Simulation summary

Formula  Symmetry  Case  Theory  Result
MgPt2ZnSn2  P-4m2  -  r²SCAN+rVV10  V/N 19.9 Å³ per atom
hexagonal Y2O2S  P-3m1  temperature: 300  Boltzmann equation in r²SCAN  r²SCAN-calculated mean κph at 300 K 15.9 W/(m K); minimum principal component of κph(300 K) from the BTE at the r²SCAN level 12.54 W/(m K); κL anisotropy (max/min) at 300 K from the r²SCAN phonon BTE 1.40; average relative linewidth ⟨Γ/ω⟩ at 300 K from the r2SCAN phonon Boltzmann equation 1.1 %; Wigner coherence term as a fraction of the total lattice thermal conductivity at 300 K (r2SCAN, Boltzmann transport) 1 %
cubic InZrLi₂  No. 225  -  DFT (r2SCAN)  magnetic moment per atom 0.00 μB/atom
tetragonal InSc  No. 123  -  DFT (r2SCAN)  enthalpy of formation -0.56 eV/atom